{"compound": "a-InGaZnO4 with OH coverage of 6.9 nm⁻²", "system": "surface In atom (bonded to 4 O, and to F of the adsorbate; 1.4 Å below the adsorbate-free surface's top heavy atom) beside intact adsorbed SiF4, coverage 0.86 per nm²", "method": "PBEsol ΔSCF on r2SCAN+rVV10 geometries", "remark": "its lab check passed, but had no case like this; one small patch, and a learned potential made the glass; the surface is metastable, as it has a lower form; its calibration, in a metal, may not carry over; a bond of the surface opens", "core-level In 3d5/2 binding energy (from the vacuum level of the adsorbate-free surface, calibrated to one measured line) [eV]": 449.87}
{"compound": "gas-phase reaction CH3N(CH3)CH2CH2NCH2 → CH3N(CH2)CH3 + CH2NCH2", "method": "optB88-vdW//PBE0-D3(BJ)", "remark": "not checked against measurements", "reaction enthalpy at 298 K [kJ/mol]": 254.7}
{"compound": "amorphous In-Ga-Zn oxide (In:Ga:Zn = 1:4:1)", "system": "Ga atom (bonded to 4 O; to 5 O without the defect; 2.22 Å from the defect) at an O vacancy (charge +2; the missing O was bonded to 2 In and 1 Ga; nearest metals Ga at 2.2 Å, In at 2.5 Å, In at 2.6 Å, Ga at 3.1 Å and In at 3.4 Å)", "method": "r2SCAN", "remark": "such values missed their lab check; a learned potential made the glass", "quadrupole coupling C_Q of ⁷¹Ga [MHz]": -7.5, "field-gradient asymmetry η": 0.44}
{"compound": "3C-silicon carbide", "space_group": "F-43m", "system": "substitutional B impurity at the Si site, charge -1, no free-carrier scattering", "method": "PBEsol (partly with r2SCAN force constants) + T-matrix and Boltzmann transport", "remark": "the same calculation in r2SCAN missed its lab check on dopants that give free carriers; the defect's scattering is probably a little low", "lattice thermal conductivity at 300 K (1e17 defects/cm³) [W/(m K)]": 483, "lattice thermal conductivity at 300 K (1e18 defects/cm³) [W/(m K)]": 481, "lattice thermal conductivity at 300 K (1e19 defects/cm³) [W/(m K)]": 469, "lattice thermal conductivity at 300 K (1e20 defects/cm³) [W/(m K)]": 392, "lattice thermal conductivity at 300 K (1e21 defects/cm³) [W/(m K)]": 228}
{"compound": "hafnium disilicide", "space_group": "Cmcm", "system": "0.2 at.% excess Si", "method": "r2SCAN + transition-state theory with r2SCAN vibrations", "remark": "this method missed its lab check on diffusion in compounds; a lower path may exist", "Arrhenius activation energy at 300 °C of the net-transport (not tracer) diffusivity of Si (along c) [eV]": 1.30, "log10 of the net-transport (not tracer) diffusivity of Si in cm²/s at 100 °C (along c)": -19.8, "log10 of the net-transport (not tracer) diffusivity of Si in cm²/s at 300 °C (along c)": -13.7, "log10 of the net-transport (not tracer) diffusivity of Si in cm²/s at 400 °C (along c)": -12.0, "prefactor of the net-transport (not tracer) diffusivity of Si (along c) [cm²/s]": 0.006, "activation volume of the net-transport (not tracer) diffusivity of Si (along c) [atomic volumes]": 1.07}
{"compound": "H2 interstitial in amorphous In2O3", "method": "HISS", "remark": "a learned potential made the glass; not checked against measurements", "standard deviation over sites beside voids of the lowest single-hop barrier (charge 0, H2 moves to another place) [eV]": 0.41, "standard deviation over sites beside voids of the lowest single-hop barrier (charge 0, from H2 to one H on metal and a hydroxyl) [eV]": 0.08}
{"compound": "thermal ALD of CuAl2 on Al-terminated θ-CuAl2(001) from Cu(P(CH3)3)Cp, then Al(C2H5)3", "system": "doses: 10 Pa for 2 s then 100 Pa for 10 s, with 5 s purges", "method": "a mean-field microkinetic model on optB88-vdW//rev-vdW-DF2 (worse than guessing on published processes)", "remark": "this model missed its lab check; the precursor already loosens a ligand as it lands; the model has no sink for the precursor's carbon, so any that stays limits growth; saturation is unsure, as dense layers rebuild the surface; growth, off the film's composition, with solid C favoured; the amount may depend on the film's assumed reach; the co-reactant alone keeps depositing its own metal", "net Al growth per cycle (300 °C) [atoms/nm²]": 2.7, "net Cu growth per cycle (300 °C) [atoms/nm²]": 5.4}
{"compound": "M-phase (P21/c) HfO2 (101) film with 5 layers of metal ions and vacuum on both sides", "system": "bare", "method": "HSE06 on r2SCAN+rVV10 geometries", "remark": "not checked against measurements; the k-mesh can miss a band edge", "ionisation energy (face with the higher vacuum level) [eV]": 8.04, "ionisation energy (face with the lower vacuum level) [eV]": 7.29, "electron affinity (face with the higher vacuum level) [eV]": 2.41, "electron affinity (face with the lower vacuum level) [eV]": 1.66, "theoretical band gap (counting any surface states) [eV]": 5.63}
{"compound": "Si-Si bond cleavage in Si(SiH3)F2-SiH3 (a cluster model of silicon) by HF in aqueous solution", "system": "3 further explicit waters, etchant at 1 mol/L, associative path", "method": "DLPNO-CCSD(T)/CBS//B3LYP-D4 plus ωB97M-V/SMD solvation", "remark": "this method missed its lab check; the change with temperature is unreliable", "log10 of the Eyring rate per bond in s⁻¹ (80 °C, 1 mol/L of etchant)": -1.0}
{"compound": "cleavage of the Si–Si bond in the Si cluster model Si(SiH3)2(OH)-SiH3 by aqueous HF2⁻", "system": "3 further explicit waters, etchant at 1 mol/L, associative path", "method": "ωB97M-V/SMD//B3LYP-D4", "remark": "this method missed its lab check; rough, as its top isn't a saddle", "Gibbs energy barrier at 25 °C (largest rise from the reactants or any minimum reached first) [kJ/mol]": 74.3, "log10 of the Eyring rate per bond in s⁻¹ (25 °C, 1 mol/L of etchant)": -0.2, "log10 of the second-order Eyring rate constant per bond in L mol⁻¹ s⁻¹ (25 °C, dilute limit)": -0.2}
{"compound": "α-cristobalite SiO2(101) with 4.9 single silanols per nm²", "system": "In atom (bonded to 3 Cl, and to O of the surface) of intact adsorbed InCl3, coverage 0.61 per nm²", "method": "HSE06 ΔSCF on r2SCAN+rVV10 geometries", "remark": "its lab check passed, but had no case like this; its calibration, in a metal, may not carry over", "core-level In 3d5/2 binding energy (from the vacuum level of the adsorbate-free surface, calibrated to one measured line) [eV]": 451.89}
{"compound": "gaseous Ge(allyl)Cl3", "system": "name: (allyl)trichlorogermane", "method": "ωB97M-V//ωB97X-D3(BJ)", "C 2p share of the orbital emptied by vertical ionization [%]": 81, "Cl 3p share of the orbital emptied by vertical ionization [%]": 9, "root-mean-square radius of the orbital emptied by vertical ionization [Å]": 2.0}
{"compound": "dissociative attachment process e + WO2F → F⁻ + WO2 in the gas phase", "method": "r2SCAN-D4//ωB97X-D3(BJ)", "remark": "not checked against measurements", "thermochemical threshold energy at 0 K [eV]": 3.07}
{"compound": "clean Cu(111)", "system": "O atom (bonded to H and S) of intact adsorbed MeSO3H, coverage 1.14 per nm²", "method": "r2SCAN on r2SCAN+rVV10 geometries", "Bader charge of O (ground state) [e]": -1.31, "Bader charge of O (with the core hole, counting its charge) [e]": -0.85, "adsorbate's gain of Bader electrons with the core hole (which overstates the charge transfer)": 0.49}
{"compound": "amorphous mixed oxide of indium, gallium and zinc in the atomic proportions 1:3:2", "system": "Ga atom (neighbours O at 1.82, 1.85 and 1.86 Å; nearest metal Ga at 3.04 Å; 1.83 Å from the defect) with the most spin in its sphere at an O vacancy holding one H (charge 0; as H on metal; the missing O was bonded to 1 Ga and 3 Zn; nearest metals Zn at 1.4 Å, Ga at 1.8 Å, Ga at 3.2 Å, Zn at 3.4 Å and Ga at 3.6 Å)", "method": "HSE06 on r2SCAN geometries", "remark": "not checked against measurements; a learned potential made the glass; this method's Ga and In couplings were 30 to 70% too small in two measured radicals; the isotropic part lacks core polarization; this form is never the stable one in HSE06", "isotropic ⁶⁹Ga hyperfine coupling [MHz]": 1601, "principal ⁶⁹Ga hyperfine value (smallest in size) [MHz]": 1529, "principal ⁶⁹Ga hyperfine value (middle in size) [MHz]": 1533, "principal ⁶⁹Ga hyperfine value (largest in size) [MHz]": 1740}
{"compound": "diamond cubic silicon", "system": "B–Cr defect pair (B_Si–Cr_i), charge +1, spin 2, about Cs symmetry, nucleus: Si with 4 Si at 2.35 to 2.45 Å and 1 Cr at 2.50 Å, 2.5 Å from the atom with the most spin", "method": "r2SCAN on HSE06 geometries", "net spin on the atom (in its Voronoi cell) [electrons]": 0.107}
{"compound": "an O vacancy in amorphous In-Ga-Zn oxide (In:Ga:Zn = 3:1:1)", "system": "168-atom sample no. 8, Fermi level at the conduction band minimum, against ½O2", "method": "HSE06", "remark": "a learned potential made the glass; not checked against measurements", "lowest formation energy plus long-range migration barrier (charge +2) [eV]": 2.70}
{"compound": "beta-silicon nitride", "system": "N antisite on the Si site, charge +1, Cs symmetry, local vibrational mode: the only one, mostly of atoms other than the defect's N, in a phonon gap", "method": "RPBE at r2SCAN's lattice", "remark": "its lab check passed, but had no case like this", "harmonic wavenumber [cm-1]": 811}
{"compound": "K + Ge system (two neutral atoms in free space)", "system": "lowest electronic state found, positive if the Ge end is positive", "method": "scalar-relativistic r2SCAN", "dipole moment (0.5 Å apart) [D]": -0.48, "dipole moment (0.6 Å apart) [D]": -2.64, "dipole moment (0.7 Å apart) [D]": -3.03, "dipole moment (0.8 Å apart) [D]": -3.32, "dipole moment (0.9 Å apart) [D]": -5.11, "dipole moment (1 Å apart) [D]": -5.37}
{"compound": "S + Br system (two neutral atoms in free space)", "system": "lowest electronic state found, classical scattering by the repulsive part of the potential, by centre-of-mass energy", "method": "scalar-relativistic LDA", "remark": "not checked against measurements", "momentum-transfer cross section (at 100 eV) [Å²]": 3.76, "momentum-transfer cross section (at 300 eV) [Å²]": 2.20, "momentum-transfer cross section (at 1000 eV) [Å²]": 1.07, "momentum-transfer cross section (at 3000 eV) [Å²]": 0.510}
{"compound": "Si3N4 on polar Al0.25Ga0.75N surfaces", "system": "N atom (bonded to 3 Si at 1.69 to 1.76 Å; 1.6 Å into the amorphous Si3N4 from the interface at the N face (000-1) of Al0.25Ga0.75N) in a stack", "method": "HSE06 ΔSCF", "remark": "atoms' shifts narrowly missed their lab check; one small model of the interface; includes this model's interface dipole", "core-level N 1s binding-energy shift (relative to the mean line inside the Al0.25Ga0.75N) [eV]": 0.22}
{"compound": "wurtzite gallium nitride", "system": "substitutional Si impurity at the N site, charge 0, spin 1/2, about C1 symmetry, nucleus: Ga with 3 N at 1.95 Å and 1 Si at 2.22 Å, 2.22 Å from the atom with the most spin", "method": "DD-PBE0 on HSE06 geometries", "quadrupole coupling eQVzz/h of ⁶⁹Ga [MHz]": -16.9, "net spin on the atom (in its Voronoi cell) [electrons]": 0.001}
{"compound": "Cu at the Mo Σ3 (111) symmetric tilt GB with [1-10] tilt axis (bcc)", "system": "one solute atom per 0.69 nm²", "method": "PBEsol", "remark": "only its sign in r2SCAN was checked against measurements", "Rice-Wang change in the work of separation per solute atom (negative if embrittling) (solute at its most stable site on either fracture surface) [eV]": -0.32}
{"compound": "gas-phase protolysis CuCl + (CH3)3CNH2 → Cu((CH3)3CNH) + HCl", "method": "ωB97X-D3(BJ)", "reaction entropy at 298 K and 1 bar [J/(mol K)]": -3.3, "zero-point contribution to the reaction enthalpy [kJ/mol]": -15.0}
{"compound": "reaction Ni(CH2CHCH)(Cp)* → Ni(Cp)* + CH2CHCH* on Al/Ni-terminated NiAl(110)", "method": "r2SCAN+rVV10//rev-vdW-DF2", "remark": "the same calculation in rev-vdW-DF2 missed its lab check", "activation barrier from the adsorbed reactant [eV]": 0.13}
{"compound": "hydroxylated α-Al2O3(0001), with 15.3 bridging OH per nm²", "system": "ordered monolayer of the silanetriol C12H12O3Si (O-H* + R-Si(OH)3 → O-Si(OH)2R* + H2O, R = biphenyl-4-yl), 5.11 molecules per nm², 2 per cell", "method": "optB88-vdW on rev-vdW-DF2 geometries", "remark": "this kind of calculation missed its lab check; such changes were mostly too negative; the silanes aren't cross-linked", "change in work function on coating (the step in the vacuum level, with no band bending) [eV]": 1.02}
{"compound": "O interstitial in amorphous In-Ga-Zn-O (In:Ga:Zn = 2:1:1)", "system": "charge 0, as a peroxide ion, with O bonded to Ga at 2.01 Å, In at 2.18 Å, and O bonded to In at 2.20 Å, In at 2.21 Å, In at 2.60 Å", "method": "r2SCAN", "remark": "a learned potential made the glass", "O-O bond length [Å]": 1.466, "highest harmonic wavenumber of the defect's atoms, with the host held [cm-1]": 896, "mean Bader charge of that O [e]": -0.70}
{"compound": "IrF(CO)⁺ → CO⁺ + IrF (gas phase)", "method": "ωB97M-V//ωB97X-D3(BJ)", "remark": "not checked against measurements; includes a large, rough spin-orbit shift", "dissociation energy at 0 K [eV]": 7.16}
{"compound": "bare TiN(100) versus amorphous Si3N4 with 4.3 NH2 and 4.3 NH per nm²", "system": "initial uptake of (1-ethyl-1,4-cyclohexadiene)(ethylbenzene)ruthenium after the inhibitor butanethiol (100 Pa; a full layer wherever it stays), precursor at 10 Pa", "method": "transition-state theory on r2SCAN+rVV10 (no better than guessing on published processes)", "remark": "this method missed its lab check on sticking probabilities; first steps on ideal surfaces, not a film's selectivity; one patch of a glass that a learned potential made; the limits are for a further step that takes 1 s or no time; the slab has a lower form; this approach missed its lab check on selectivity; uptake on Si3N4 is rough; uptake on TiN(100) may be too low", "lower limit of log10 of the uptake rate on TiN(100) over that on Si3N4 (150 °C)": -60.9, "upper limit of log10 of the uptake rate on TiN(100) over that on Si3N4 (150 °C)": -58.7}
{"compound": "hydrogen interstitial close to the amorphous HfO2/amorphous InGa3Zn2O8 interface", "system": "3.8 Å into the amorphous HfO2 from interface 2, bonded to 1 O at charge +1, bonded to 3 Hf at charge -1", "method": "HISS", "remark": "one site in one model; shallow levels aren't counted", "stable charge across the gap of amorphous InGa3Zn2O8 [e]": 1}
{"compound": "bare MgO(100)", "system": "reaction Mg(tfac)* + Htfac(g) → Mg(tfac)2* + H* (on O) (tfac = trifluoroacetylacetonate) at a top Mg atom (originally bonded to 5 O), 1.41 nm² cell", "method": "rev-vdW-DF2//r2SCAN+rVV10", "remark": "not checked against measurements; a state may be metastable; crowded by its periodic images", "reaction energy of the ligand's uptake [eV]": -1.12}
{"compound": "2H-MoS2", "space_group": "P63/mmc", "system": "N on S's site next to interstitial H, 2H polytype, at the measured lattice, charge 0, C3v symmetry, local vibrational mode: the 2nd highest of 5, a bend or wag of H across its bond to N, 2-fold degenerate", "method": "HSE06", "harmonic wavenumber [cm-1]": 910}